formula, space group, case, method, remark, result
In2Al5As6Sb, R3m, -0.75% biaxial strain in the (0001) plane, DFT-r2SCAN, -, strain perpendicular to the (0001) plane 0.375 %
Li5PSe, P4/mmm, -, PBEsol+D3(BJ), -, calculated band gap 1.26 eV
delafossite CuAlO2, R-3m, -2% uniaxial strain along [0001], CAM-B3LYP, -, calculated band gap 6.97 eV
ScCuTe2, R3m, -, AM05, doubtful: it includes the strain energy of another functional's geometry, ΔHf -0.76 eV/atom